We ran r²SCAN+rVV10 on Hf adatom on free-standing O-doped 1H-MoSe2 monolayer (one upper-face Se replaced by O) (in its adsorbed configuration, reached from the upper face) and found that its Bader charge of Hf is 1.63 e, its Hirshfeld spin moment of Hf is 0.42 μB, its net magnetic moment (spin) is 2 μB, its distance of closest approach between Hf and O atoms is 1.88 Å, its distance of closest approach between Hf and Se atoms is 2.62 Å and its distance of closest approach between Hf and Mo atoms is 2.63 Å.
When a surface Hf atom (bonded to 5 O and N, and to O of the adsorbate; 1.2 Å below the adsorbate-free surface's top heavy atom) beside adsorbed atomic O on aminated m-HfO2(001) with 3.8 bridging NH2/nm² and 3.8 bridging OH/nm² (surface coverage 0.95 nm⁻²) is calculated with r²SCAN on r²SCAN+rVV10 geometries (remark: the surface is metastable, as it has a lower form; at best metastable, as a reacted form is lower; a bond of the surface opens), the Q_Bader of Hf (ground state) is 2.58 e and the q_Bader(Hf) with the core hole (hole charge included) is 2.72 e.
We ran r²SCAN on F on O's site next to Ti on Hf's site in HfZrO4 (space group Pc) (polar orthorhombic phase, Hf and Zr in alternate (001) planes, charge +1, on the O site with 2 Hf at 2.04 to 2.13 Å and 1 Zr at 2.17 Å, atom: Hf with 6 O at 2.09 to 2.21 Å and 1 F at 2.11 Å, 2.1 Å from the defect) and found that its QTAIM atomic charge of Hf in the ground state is 2.67 e and its shift in the QTAIM atomic charge of Hf from its value in the defect-free crystal is 0.01 e.
When a Hf atom (in C8H25HfN4; bonded to 4 N, and to O of the surface) of reacted Hf(NMe2)4 (turned into C8H25HfN4 (with H from the slab, on O)) on hydroxylated hexagonal (wurtzite) ZnO(10-10) with terminal OH at 3.0, bridging OH at 3.0 and H2O at 3.0 per nm² (surface coverage 0.75 nm⁻²) is calculated with r²SCAN on r²SCAN+rVV10 geometries (remark: other products may be lower), the Q_Bader of Hf (ground state) is 2.42 e, the q_Bader(Hf) with the core hole (hole charge included) is 2.44 e and the Bader electrons gained by the adsorbate upon core-hole creation (overestimates the charge transfer) is 0.21.
When a Hf atom (in C16H41HfN4; bonded to 4 N, and to O of the surface) of reacted Hf(NEt2)4 (turned into C16H41HfN4 (with H from the slab, on O)) on amorphous Al2O3 with 7.2 OH per nm² (coverage 0.45 per nm²) is calculated with r²SCAN on r²SCAN+rVV10 geometries (remark: one small patch, and a learned potential made the glass; the surface is metastable, as it has a lower form; other products may be lower), the Q_Bader of Hf (ground state) is 2.42 e, the q_Bader(Hf) with the core hole (hole charge included) is 2.45 e and the Bader electrons gained by the adsorbate upon core-hole creation (overestimates the charge transfer) is 0.21.
We ran r²SCAN on Hf interstitial in a-W2C (inserted into the largest voids, then relaxed, average over sites) (remark: a learned potential made the glass) and found that its QTAIM charge of Hf at the equilibrium position is 1.71 e, its volume assigned to hafnium at rest by Bader partitioning of the charge density is 12.1 Å^3, its magnetic moment of Hf at rest is 0 μB and its relaxed NN distance around Hf is 2.19 Å.
We ran r²SCAN on Hf migration by the vacancy mechanism in Nb4N3 (space group I4/mmm) (on Nb's site, paired with a vacancy of Nb) and found that its Bader charge on Hf in the most stable configuration is 1.89 e, its Hf magnetic moment in the lowest-energy configuration is 0 μB, its relaxation volume in the lowest-energy state is -1.3 Å^3 and its nearest hafnium-nitrogen separation in the lowest-energy state is 2.19 Å.
We ran r²SCAN on r²SCAN+rVV10 geometries on a Hf atom (bonded to 3 N, H and C, and to 3 Rh of the surface) of intact adsorbed HfCp(NMe2)3 on bare Rh(111) surface (surface coverage 1.01 nm⁻²) (remark: partly dissociated, with a bond stretched by over 18%) and found that its Q_Bader of Hf (ground state) is 2.17 e, its q_Bader(Hf) with the core hole (hole charge included) is 1.99 e and its Bader electrons gained by the adsorbate upon core-hole creation (overestimates the charge transfer) is 1.01.